amorphous HfO$_2$ with 6.7 OH/nm², trimethylaluminium adsorbed, slab cell with a surface area of 1.19 nm² by transition-state theory on ωB97M-V//r²SCAN+rVV10 (remark: not checked against measurements; one patch of a glass that a learned potential made) → Arrhenius activation energy of molecular desorption (250 °C) 1.64 eV, log10 of the rate constant of molecular desorption in s⁻¹ (150 °C) -0.3, log10 of the rate constant of molecular desorption in s⁻¹ (250 °C) 3.4, log10 of the rate constant of molecular desorption in s⁻¹ (350 °C) 5.9, log10 of the rate constant of molecular desorption in s⁻¹ (450 °C) 7.7
rs-AlN doped with 8.33 cation% Hf and 8.33 anion% C, zero stress, one Al$_{44}$Hf$_4$C$_4$N$_{44}$ special quasirandom structure (SQS) by HSE06 on r²SCAN+rVV10 geometries (remark: this method missed its lab check) → calculated band gap (counting any defect levels) 3.17 eV
amorphous multicomponent oxide with In, Ga and Zn cations in a mole ratio of 1:2:1, In atom (bonded to 6 O at 2.03 to 2.58 Å), defect-free quenched configuration #3 by LAK on r²SCAN geometries (remark: such values missed their lab check, which had only other elements; a learned potential made the glass; the sign means little, as η is near 1) → quadrupole coupling C_Q of ¹¹⁵In 309 MHz
CdTe [F-43m], cleavage on the (110) plane, cut between atomic planes 2.32 Å apart, with Cd and Te outermost on both sides by r²SCAN (remark: not checked against measurements) → relaxed work of separation (both faces together, in the 1×1 cell) 0.547 J/m², rigid work of separation (both faces together, unrelaxed) 1.027 J/m², peak traction (in rigid separation) 6.71 GPa, opening at the peak traction 0.6 Å, rigid work of separation per broken bond 0.97 eV
monoclinic ZrO$_2$($\bar{1}$11), hydroxylated (4.5 bridging OH per nm²), reaction MoCp2H2 → MoH(C5H5)2* + H* (MoCp2H2 = bis(cyclopentadienyl)dihydridomolybdenum), surface cell area 1.33 nm², p = 10 Pa by transition-state theory on rev-vdW-DF2//r²SCAN+rVV10 (remark: this method missed its lab check on sticking probabilities; includes a rearrangement of the surface; the product can fall back, so it assumes a further step that takes 1 s; with estimated vibrations) → log10 of the net rate per site in s⁻¹, ignoring competing reactions (150 °C) -18.0, log10 of the net rate per site in s⁻¹, ignoring competing reactions (250 °C) -14.9, log10 of the net rate per site in s⁻¹, ignoring competing reactions (350 °C) -14.2, log10 of the net rate per site in s⁻¹, ignoring competing reactions (450 °C) -14.1
gaseous MoF2Cl3, name: trichlorodifluoromolybdenum by binary-encounter-Bethe (BEB) theory on Hartree-Fock orbitals with an ωB97M-V threshold (remark: not checked against measurements; its ionization threshold is unsure; Hartree-Fock's electronic state may differ from DFT's) → total electron-impact ionization cross section at 12 eV 0.264 Å², total electron-impact ionization cross section at 15 eV 1.27 Å², total electron-impact ionization cross section at 20 eV 4.09 Å², total electron-impact ionization cross section at 30 eV 8.64 Å², total electron-impact ionization cross section at 50 eV 12.8 Å², total electron-impact ionization cross section at 70 eV 13.9 Å²
a 6-atom Ir cluster on bare TaC(100), lowest heaped or upright form by r²SCAN+rVV10 → shortest Ir-Ir distance within the cluster 2.54 Å, shortest distance to a surface C atom 1.92 Å, net Bader charge on the cluster -2.30 e, net Hirshfeld spin moment on the cluster 0.0 μB, adhesion energy against the free cluster frozen in this shape (positive if bound) 20.95 eV
rhombohedral Sb2Te3 [R-3m], F on Te's site, on the 3a site with 6 Sb neighbours at a mean 3.16 Å, in the growth that favours it most, with chemical potentials relative to the elements of -3.35 eV for F and -0.22 eV for Te by r²SCAN+rVV10 with HSE06 band edges (remark: an unsure finite-size correction; not checked against measurements) → formation energy with Fermi level at valence band top (charge +1) 1.03 eV, formation energy with Fermi level at valence band top (charge -1) 1.51 eV, formation energy with Fermi level in mid gap 1.24 eV
gas-phase reaction In(iPr)Cl2 → InCl2 + iPr by a collision-limit estimate on PBE0-D3(BJ) (remark: not checked against measurements) → log10 of an upper bound on the high-pressure rate constant in s⁻¹ (200 °C) -4.1, log10 of an upper bound on the high-pressure rate constant in s⁻¹ (300 °C) 0.0, log10 of an upper bound on the high-pressure rate constant in s⁻¹ (400 °C) 2.9
surface dissociation step CNH$_2$* + * → CNH* + H* on Al/Sc-terminated Al$_3$Sc(111) by harmonic transition-state theory on r²SCAN+rVV10//rev-vdW-DF2 (remark: the same calculation in rev-vdW-DF2 missed its lab check on barriers) → log10 of the forward rate constant in s⁻¹ (200 °C) 2.6, log10 of the forward rate constant in s⁻¹ (300 °C) 4.5, log10 of the forward rate constant in s⁻¹ (400 °C) 5.9, log10 of the backward rate constant in s⁻¹ (300 °C, per site at unit coverages) 1.0
the gas-phase dissociative electron attachment e⁻ + TeO(OH) → Te(OH) + O⁻ by ωB97M-V//ωB97X-D3(BJ) (remark: not checked against measurements) → thermochemical threshold energy at 0 K 2.22 eV
Si [Fd$\bar{3}$m, cubic], ordered alloy formed by replacing 1 out of every 16 Si atoms with Mg, electrically neutral F$\bar{4}$3m cell of Si$_{15}$Mg, shear loading along [11$\bar{2}$] on (111), fully relaxed apart from the imposed shear by GGA-PBEsol (remark: not checked against measurements; the functionals may not fail in the same way; earlier instabilities weren't tested; the crystal gives way abruptly) → ideal shear strength (first peak of the true stress) 1.25 GPa, engineering shear strain at the peak stress 4.8 %
alpha-quartz SiO$_2$ [P3$_2$21, trigonal], B atom occupying a Si lattice site adjacent to a B atom occupying a Si lattice site (B$_{\mathrm{Si}}$–B$_{\mathrm{Si}}$), ground-state configuration in each charge state by HSE (remark: not checked against measurements) → relaxation volume (charge -1, Fermi level at the valence band top) -29.0 Å³, relaxation volume (charge -1, Fermi level at the conduction band bottom) -45.8 Å³
amorphous In-Ga-Zn oxide (In:Ga:Zn = 2:1:1), In atom (bonded to 6 O at 2.10 to 2.21 Å), defect-free, quenched sample 7 by r²SCAN with semicore states (remark: such values missed their lab check, which had only other elements; a learned potential made the glass) → quadrupole coupling C_Q of ¹¹⁵In 106 MHz
amorphous-phase In$_2$O$_3$, O atom (bonded to 3 In; 3.76 Å from the defect) at interstitial H (charge -1; as a hydroxyl; nearest metals In at 2.2 Å, In at 2.4 Å, In at 2.5 Å, In at 3.0 Å and In at 3.4 Å) by r²SCAN (remark: not checked against measurements; a learned potential made the glass; it may ionize in a larger cell; metals trap two of the electrons, and in HSE06 such forms are almost never as stable as charge +1; without the cell's charged background, about 0.2 eV higher per unit of positive charge; with the core hole its sign may differ) → initial-state O 1s binding-energy shift (relative to its element's mean in the defect-free film) -0.05 eV, initial-state O 1s binding-energy shift (relative to the same atom without the defect) -0.19 eV
low-density non-crystalline InGaZnO$_4$ (mass density 5.53 g/cm³), O atom (bonded to 2 In and 1 Zn at 1.96 to 2.07 Å), defect-free quenched configuration #8 by r²SCAN (remark: such values missed their lab check; a learned potential made the glass) → quadrupole coupling C_Q of ¹⁷O 5.06 MHz, field-gradient asymmetry η 0.41